When oxygen at an interstitial site next to nitrogen at an interstitial site in silicon (charge +1, Cs symmetry, local vibrational mode: the 2nd highest of 6) is calculated with RPBE at r²SCAN's lattice, the ω_harm (64-site cell, 1 k-point) is 792 1/cm.

We ran r²SCAN-D4//ωB97X-D3(BJ) on electron-impact cracking of (CH2SiH3)2 gas to SiH3CH2CH2SiH2⁺ + H + 2e⁻ (parent molecule: 1,4-disilabutane) (remark: not checked against measurements) and found that its 0 K thermochemical limit for the reaction is 10.09 eV.

When gaseous Nb(O)H (name: hydridooxoniobium) is calculated with PBE0-D3(BJ)//ωB97X-D3(BJ) (remark: not checked against measurements), the IP_vert is 7.75 eV, the adiabatic IE is 7.66 eV and the VEA is 0.91 eV.

When gaseous WOCl3⁻ (triplet, anion of: trichlorooxotungsten) is calculated with ωB97X-D3(BJ), the maximum Cl–W–O valence angle is 121 deg.

When titanium at the gallium position next to nitrogen at the oxygen position in β-gallium oxide (space group C2/m) (most stable geometry for each charge state) is calculated with r2SCAN (remark: the pair may not be bound; not checked against measurements), the relaxation volume in charge state +1 with the Fermi level at the valence band maximum is 3.5 Å³ and the V_rel (q = +1, EF = CBM) is 10.7 Å³.

We ran HSE06 ΔSCF on r²SCAN+rVV10 geometries on an O atom (in O2; bonded to O, and to C of the surface; accepting an H bond from O) of reacted O2 (turned into CH3O2 (with CH3 from the slab, on Si)) on TMS-functionalized α-cristobalite SiO2(101) with 2.4 O-TMS and 2.4 OH per nm² (surface coverage 0.61 nm⁻²) (remark: not checked against measurements; one of several forms of this termination; other products may be lower; less sure, as electrons probably drifted into a level that the hole pulls down) and found that its ΔEB(O 1s) relative to O bound to 2 H in H2O(g) is -0.82 eV.

When a free-standing 1.12 nm thick (110) film of cubic molybdenum (space group Im-3m) (5-layer slab) is calculated with r2SCAN (remark: not checked against measurements), the E − E_bulk per atom at 0 K is 0.533 eV per atom and the excess energy normalized by the nominal surface area at 0 K is 3.03 J/m^2.

We ran r²SCAN+rVV10 on the reaction [C5H6O2]H* + Hf(NEtMe)4 → [C5H6O2]Hf(NEtMe)3* + HNEtMe (Hf(NEtMe)4 = tetrakis(ethylmethylamido)hafnium) at a full inhibitor layer of acetylacetone (enol) (bound by Hacac → C5H7O2* + ½ H2; 2.5 per nm²) on Ru (0001), bare (1.57 nm² of surface per supercell) and found that its length of the reacting H–N bond in the transition-state structure is 1.08 angstrom, its length of the reacting Hf–O bond in the transition-state structure is 3.33 angstrom, its length of the reacting O–H bond in the transition-state structure is 1.52 angstrom and its length of the reacting Hf–N bond in the transition-state structure is 2.27 angstrom.

We ran transition-state theory on rev-vdW-DF2//r²SCAN+rVV10 on MoO2Cl2 adsorbed on a full inhibitor layer of butanal (bound by butanal → C4H7O* + H*; 3.8 per nm²) on clean (001) surface of C54-type TiSi2 (10 Pa gas pressure, 1.57 nm² cell) (remark: not checked against measurements; other bonds change too; the reference layer relaxed to a lower form; the slab has a lower form; with estimated vibrations) and found that its base-10 logarithm of the equilibrium fractional coverage of the intact adsorbate at 400 °C, without reactions is -1.4.

When a Zn atom (with a share of the trapped electrons; neighbours O at 1.92, 1.98 and 2.07 Å; nearest metal In at 2.62 Å; 4.04 Å from the defect) at interstitial H (charge -1; as a hydroxyl; nearest metals Zn at 2.4 Å, Zn at 2.4 Å, Zn at 2.6 Å, In at 2.9 Å and In at 3.0 Å) in amorphous In-Ga-Zn oxide (In:Ga:Zn = 2:1:2) is calculated with LAK on r²SCAN geometries (remark: such values missed their lab check; a learned potential made the glass; it may ionize in a larger cell; metals trap two of the electrons, and in HSE06 such forms are almost never as stable as charge +1; includes a lasting rearrangement of the glass), the nuclear quadrupole coupling constant C_Q of ⁶⁷Zn is 16.0 MHz and the EFG asymmetry parameter η is 0.44.

When the etch step (*Ge)(*GeH)(*Si)SiH + HF(g) + HF(g) → (*Ge)(*GeH)(*Si)SiF + HF(g) + H2(g) (HF replacing H, with a second HF as the proton's relay) on Si0.5Ge0.5(100)-(2×1) slab with every dimer atom bonded to a single H (1.22 nm² cell, Si site starting with bonds of 1.49 Å to H, 2.36 Å to another Si, and 2.40 and 2.45 Å to Ge) is calculated with r²SCAN+rVV10 (remark: one random arrangement of the alloy), the lower-bound estimate of the imaginary harmonic frequency at the transition state is 952 1/cm.

When a Ga atom (neighbours O at 1.83, 1.84, 1.84 and 1.91 Å; nearest metal Zn at 3.03 Å; 2.52 Å from the defect) at interstitial H (charge +1; as a hydroxyl; nearest metals Zn at 2.2 Å, Ga at 2.5 Å, Ga at 2.8 Å, Zn at 2.8 Å and In at 3.0 Å) in amorphous mixed oxide of indium, gallium and zinc in the atomic proportions 3:1:2 is calculated with LAK on r²SCAN geometries (remark: such values missed their lab check; a learned potential made the glass), the nuclear quadrupole coupling constant C_Q of ⁷¹Ga is -15.0 MHz and the EFG asymmetry parameter η is 0.80.